{"compound": "amorphous HfO2 on amorphous InGa3Zn2O8", "system": "added F atom (bonded to 1 Zn at 2.12 Å and 1 Hf at 2.12 Å with an angle of 124°; at the interface) at an O vacancy with added 2 F (charge 0; 0.3 Å into the amorphous HfO2 from the interface) in a stack", "method": "HSE", "remark": "one small model of the interface", "ground-state F partial charge from intrinsic atomic orbitals [e]": -0.57}